First-principles data

Compound; Space group; Case; Functional; Remark; Result
SrRuRhSi2; I-4m2; (100) surface, 8.3 Å film; DFT-PBEsol; -; calculated VBM–CBM gap 0.0 eV
Hf2ZrMo3N6(10-10) surface; P-62m, hexagonal; 8.8 Å thick film; DFT (r2SCAN); -; "mean nearest-neighbour (NN) spacing 2.115 angstrom; z_max − z_min of the slab's atomic positions 7.537 angstrom; shortest nearest-neighbor distance 2.003 angstrom"
V2Rh9Al; P4/mmm, tetragonal; -; r2SCAN+D3(BJ)-ATM; -; density of states within about 0.4 eV of the Fermi energy 0.749 states/eV per atom
monoclinic NiWO4; -; substitutional antimony on the nickel site (Sb_{Ni}), 1 in every 4 substituted; AM05; "not the ground state; doubtful: it includes the strain energy of another functional's geometry"; substitutional energy 0.2 eV
FePd3; P63/mmc; neutral Fe-on-Pd antisite, 24-atom cell; r2SCAN+rVV10; -; "density of states within about 0.4 eV of the Fermi energy 0.633 states/eV per atom; spin polarisation near the Fermi level -49.41 %; M_tot per cell 28.75 Bohr magnetons; largest single-site spin moment (m_max) 3.574 Bohr magnetons"
Mg4Pd3Au(11-20) surface; R-3m, rhombohedral; 4.5 Å thick film; DFT-PBEsol; -; electron work function 3.8 eV
HfFeRhAl; -; (110) film, about 9 Å thick; HSE12; doubtful; electron work function 4.2 eV
K2Ag2GeSe4; Fddd; (001) surface, 10.7 Å film; DFT-PBEsol; -; E_surf 0.2 J/m2
SnSb3Te6; -; substitutional selenium on the tellurium site (Se_{Te}) (site 3 of 6) in a sheet, 1 in every 12 substituted; hybrid DFT (HSE06); -; density of states within about 0.4 eV of the Fermi energy 0.298 states/eV per atom
ZrTiN(010) surface; C2/m, monoclinic; 7.9 Å thick film; hybrid DFT (HSE06); -; density of states within about 0.2 eV of the Fermi energy 0.492 states/eV per atom
Pt2Al3(11-20) surface; P-3m1, trigonal; 6.3 Å thick film; DFT (r2SCAN); -; electron work function 4.8 eV
Ba2CaB2S6; C2/m, monoclinic; substitutional selenium on the sulfur site (Se_{S}) (site 1 of 2), 1 in every 18 substituted; optB88-vdW; doubtful: it includes the strain energy of another functional's geometry; substitutional energy 0.7 eV